DFT results

niobium titanium oxide NbTi3O8 (Cmmm) by GGA-PBEsol → heat of formation -3.0 eV per atom
Ag2BrCl (P4/mmm) by PET-OMAD-S (machine-learned potential) → θD from elastic constants 143.7 K
CuAl3 intermetallic (P-3m1), gallium-on-aluminum substitution (Ga_Al) (next to 9 Al and 3 Cu), on 1 of 27 sublattice sites by GGA-PBEsol → substitutional energy 0.1 eV
HfTiSi4 (Amm2), (010) surface, 7.2 Å film by GGA-PBEsol → surface formation energy 2.2 J m⁻²
indium gallium aluminum phosphide In2Ga2AlP5 (R3m), (11-20)-oriented surface, 8.0 Å thick layer by GGA-PBE → surface formation energy 0.6 J m⁻²
indium aluminum arsenide InAl2As3 (P3m1), lead-on-aluminum substitution (Pb_Al) (site 1 of 2), -1% biaxial strain in the (0001) plane (cubic {111}), 1 in 8 substituted by LAK (remark: doubtful: it includes the strain energy of another functional's geometry) → substitutional energy 2.3 eV
ruthenium platinum oxide RuPtO4 (Cmmm), nitrogen-on-oxygen substitution (N_O) (next to 1 Pt and 2 Ru), on 1 of 16 sublattice sites by GGA-PBE → DOS within ~0.4 eV of EF 0.515 states/eV per atom
GST-124 (R3m) by rev-vdW-DF2 → average volume per atom 31 Å3/atom